Calculated properties

| crystal | case | theory | remark | thermodynamic (+2/0) level measured downwards from the conduction band minimum, with the site optimized separately for each charge state [eV] |
|---|---|---|---|---|
| O vacancy in low-density a-InGaZnO4 (density 5.24 g/cm³) | N = 168 atoms, sample 5 | HSE06 (relaxed in HSE06) | a learned potential made the glass; not checked against measurements; the RPA puts such levels lower in energy; corrected for the glass's own relaxation | -0.19 |